First-principles data

SOGGA11 predicts that AgCa2LiP2 in P-6m2 (remark: doubtful) has an orientationally averaged electronic relative permittivity ε_r,∞ of 10.69 and a mean long-wavelength refractive index of 3.269.
PBEsol predicts that LiGeBiS3 in P3m1 (remark: doubtful) has an orientationally averaged electronic relative permittivity ε_r,∞ of 13.62 and a mean long-wavelength refractive index of 3.690.
PBEsol predicts that BiCa2I in R-3m (remark: doubtful) has an orientationally averaged electronic relative permittivity ε_r,∞ of 7.904 and a mean long-wavelength refractive index of 2.811.
PBEsol gives Mg2HfZrN4 in P2/m (remark: doubtful) an orientationally averaged electronic relative permittivity ε_r,∞ of 8.548 and a mean long-wavelength refractive index of 2.924.